DFT results

Task: estimate the optB88-vdW//PBE0-D3(BJ) result for the gas-phase reaction CH3C(CH2)NCCH2 → CH3CCH2 + CH2CN (remark: not checked against measurements).
Answer: ΔH_298K of reaction 275.0 kJ mol⁻¹

Task: estimate the DFT-PBEsol result for cubic Co1 Si2 (Fm-3m) (CaF2 structure, [100] tensile test at a constant negative hydrostatic pressure of magnitude 2 GPa, other stresses relaxed, stress and strain zeroed at that pressure).
Answer: σ$_{true}$ at 1% tensile strain 1.32 GPa, σ$_{true}$ at 2.5% tensile strain 3.09 GPa, σ$_{true}$ at 5% tensile strain 5.77 GPa, σ$_{true}$ at 7.5% tensile strain 8.29 GPa, σ$_{true}$ at 10% tensile strain 10.7 GPa and σ$_{true}$ at 12.5% tensile strain 12.9 GPa

Task: estimate the rev-vdW-DF2 result for Ni_5/ML-WS$_{2}$ (ML = monolayer) (lowest total energy among the structures sampled, no cluster-surface reaction) (remark: the same calculation in r2SCAN+rVV10 missed its lab check).
Answer: E$_{b}$ = [n E$_{adatom}$/slab − E$_{cluster}$/slab − (n − 1) E$_{slab}$]/n 0.14 eV, detachment energy of one atom to an isolated adatom 0.24 eV, E$_{f}$/atom, referenced to the bulk metal 1.56 eV and energy cost of dividing into two surface-bound clusters with 3 and 2 atoms 0.32 eV

Q: What does B2GP-PLYP-D3(BJ)//ωB97X-D3(BJ) give for Ir(C$_{2}$H$_{4}$)⁻ formation through loss of neutral CO in DEA to gaseous Ir(C$_{2}$H$_{4}$)(CO) (remark: not checked against measurements; a ground state's spin is unsure)?
A: The E$_{th}$ (thermochemical, 0 K) is 2.02 eV.

Task: estimate the DFT (LDA) result for (Ga, La)-codoped w-AlN with Ga on 12.5% and La on 12.5% of cation sites (σ = 0, single SQS configuration, Al$_{36}$Ga$_{6}$La$_{6}$N$_{48}$).
Answer: longitudinal sound velocity v$_{33}$^D 8.55 km/s

Task: estimate the r2SCAN with semicore states result for an O atom (bonded to 1 In, 2 Ga and 1 Zn at 1.93 to 2.27 Å) in underdense amorphous InGaZnO$_{4}$ of density 5.24 g/cm³ (quenched sample no. 3, free of defects) (remark: such values missed their lab check; a learned potential made the glass).
Answer: ¹⁷O C_Q 1.04 MHz

Q: What does DFT-r2SCAN give for an In atom (bonded to 7 O; 3.68 Å from the defect) at an O vacancy holding one H (charge -1; as H on metal; the missing O was bonded to 2 In and 2 Zn; nearest metals Ga at 1.6 Å, In at 1.6 Å, Zn at 2.1 Å, Ga at 3.2 Å and Zn at 3.4 Å) in amorphous In-Ga-Zn-O (In:Ga:Zn = 3:1:1) (remark: not checked against measurements; a learned potential made the glass; it may ionize in a larger cell; metals trap two of the electrons, and in HSE06 such forms are almost never as stable as charge +1; without the cell's charged background, about 0.2 eV higher per unit of positive charge; with the core hole its sign may differ)?
A: The In 1s binding energy shift in the initial-state approximation, relative to the In mean in the pristine film is 0.20 eV and the initial-state In 1s core-level shift (CLS) from the same atom's binding energy in the pristine structure is -0.04 eV.

Q: What does DFT-r2SCAN give for migration of the H interstitial in tetragonal Ir1 O2 (P4$_{2}$/mnm) (highest saddle point on the [001] migration path, H adjacent to 2 O)?
A: The minimum H-O distance is 1.21 Å, the d(H–nearest ideal O site) is 1.44 Å and the H jump distance is 1.70 Å.

Task: estimate the r2SCAN+rVV10 result for pseudomorphic Ru on V(110) (1 monolayer) (remark: the slab's magnetism may be an artefact).
Answer: E$_{vac}$ − E$_{F}$ 4.69 eV, nearest-neighbor distance from the first layer to substrate V 2.46 Å, net atomic charge from Bader analysis, per first-layer atom -0.48 e, absolute Hirshfeld spin moment per atom of the top layer 0.00 Bohr magnetons and ε$_{d}$ − E$_{F}$ (top layer) -1.73 eV

Q: What does RPBE on r2SCAN+rVV10 geometries give for single Sn atom on freestanding 1H-MoS$_{2}$ monolayer with one S vacancy in the top S layer (remark: the same calculation in r2SCAN+rVV10 missed its lab check)?
A: The binding energy at the most stable site, relative to the free atom (positive = bound) is 2.50 eV, the saddle-point energy for permeation relative to the free atom is 4.67 eV, the energy at the most stable site relative to an adatom on the pristine sheet is -1.87 eV and the energy at the top of the pass-through path measured from the adatom state on the pristine monolayer is 5.31 eV.

Q: What does RPBE on rescaled rev-vdW-DF2 geometries give for a single N-for-Si substitution 4.4 Å under the mixed Co–Si termination of CoSi(100) (remark: the same calculation in rev-vdW-DF2 missed its lab check on pure metals; the clean slab may be magnetic)?
A: The formation energy of substitutional N at the Si site relative to NH$_{3}$(g) − 3/2 H$_{2}$(g) and Si(s) is 4.73 eV.

Q: What does r2SCAN+rVV10 with HSE06 band edges give for Ti in an interstitial position in h-BN (remark: a lower state may be missing)?
A: The most positive thermodynamically stable charge state is 2 e and the lowest stable net charge is -1 e.